First-principles data

Within r2SCAN meta-GGA, TiO$_{2}$ (titanium dioxide) (P3$_{2}$21) (remark: doubtful) is found to have a harmonic mean of the directional hole effective masses of 1.709 m0. Experimentally, TiO2 (anatase, I41/amd) has a hole mass of 0.8 m_e (298 K).
Within DFT (PBEsol), Al3InSb2As2 (Pmm2) is found to have a harmonic mean of the directional hole effective masses of 0.124 m0, an arithmetic mean of the Voigt and Reuss shear moduli of 30.15 GPa, an E$_{VRH}$ of 77.15 GPa, a Poisson's ratio from the Hill-averaged bulk and shear moduli of 0.279 and an empirical-model Hv of 4.553 GPa.
Within DFT (PBEsol), alpha-quartz SiO2 (P3221) (remark: doubtful) is found to have a harmonic mean of the directional hole effective masses of 3.477 m0.
Li$_{2}$NbO$_{6}$Ta (Amm2) was studied in DFT (PBEsol), where its harmonic mean of the directional hole effective masses equals 3.228 m0.
Within DFT (PBE), ordered In$_{0.25}$Ga$_{0.75}$P (R3m) is found to have a harmonic mean of the directional hole effective masses of 0.227 m0.
Within r2SCAN meta-GGA, O$_{6}$PbSrTi$_{2}$ (P4/mmm) ([001] axis strained uniaxially by -2%) (remark: doubtful) is found to have a harmonic mean of the directional hole effective masses of 1.633 m0.
Bi$_{4}$GeTe$_{7}$ (P-3m1) (+1% equibiaxial strain in (0001)) was studied in DFT-LDA (remark: doubtful: the gap is so narrow that the bands may be inverted), where its harmonic mean of the directional hole effective masses equals 0.078 m0.
BeSc2P2S (P-6m2) was studied in r2SCAN meta-GGA, where its harmonic mean of the directional hole effective masses equals 0.426 m0.